{"formula": "PdNi3", "sg": "Cmmm", "xc": "PW91", "remark": "without LO-TO splitting", "maximum zone-center phonon frequency (no LO-TO splitting) [cm-1]": 271}
{"formula": "Pb₂SnTiO₆", "sg": "P4/mmm, No. 123", "xc": "MACE-MPA-0 (machine-learned potential)", "remark": "without LO-TO splitting", "maximum zone-center phonon frequency (no LO-TO splitting) [cm-1]": 704}
{"formula": "L10 AuAg", "case": "+3% uniaxial strain along [100], other dimensions held", "xc": "MACE-MPA-0 (machine-learned potential)", "remark": "without LO-TO splitting", "maximum zone-center phonon frequency (no LO-TO splitting) [cm-1]": 126}
{"formula": "Y₃TlP₄", "sg": "Pm3̄m, No. 221", "xc": "PBEsol", "remark": "without LO-TO splitting", "maximum zone-center phonon frequency (no LO-TO splitting) [cm-1]": 281}
{"formula": "SnGe2O6", "sg": "C2", "xc": "SevenNet-l3i5 (machine-learned potential)", "remark": "without LO-TO splitting", "maximum zone-center phonon frequency (no LO-TO splitting) [cm-1]": 839}
{"formula": "InGaPAs", "sg": "P4̄m2, No. 115", "case": "+1.5% biaxial strain in the (001) plane, other dimensions held", "xc": "GFN1-xTB (tight binding)", "remark": "without LO-TO splitting", "maximum zone-center phonon frequency (no LO-TO splitting) [cm-1]": 332}
{"formula": "Ga₅P₂As₂Sb", "sg": "Imm2, No. 44", "xc": "GFN1-xTB (tight binding)", "remark": "without LO-TO splitting", "maximum zone-center phonon frequency (no LO-TO splitting) [cm-1]": 314}
{"formula": "fluorite-type ScH₂", "sg": "Fm3̄m, No. 225", "xc": "PBEsol", "remark": "without LO-TO splitting", "maximum zone-center phonon frequency (no LO-TO splitting) [cm-1]": 1208}
{"formula": "SnGeSeTe", "sg": "P4/mmm, No. 123", "xc": "PET-OMat-S (machine-learned potential)", "remark": "without LO-TO splitting", "maximum zone-center phonon frequency (no LO-TO splitting) [cm-1]": 98}
{"formula": "rutile-type RuO₂", "case": "at 6 GPa", "experiment": "RuO2 (rutile, P42/mnm) at ambient pressure: highest zone-centre phonon = 716 cm⁻¹ (single crystal, B2g, highest of Raman-active modes only, Raman scattering)", "xc": "WC", "remark": "without LO-TO splitting", "maximum zone-center phonon frequency (no LO-TO splitting) [cm-1]": 756}
{"formula": "MgBi", "sg": "P-6m2", "case": "+2% biaxial strain in the (0001) plane, other dimensions held", "xc": "PBEsol", "remark": "without LO-TO splitting", "maximum zone-center phonon frequency (no LO-TO splitting) [cm-1]": 185}
{"formula": "ScZnAlO₄", "sg": "R3m, No. 160", "xc": "PBEsol", "remark": "without LO-TO splitting", "maximum zone-center phonon frequency (no LO-TO splitting) [cm-1]": 777}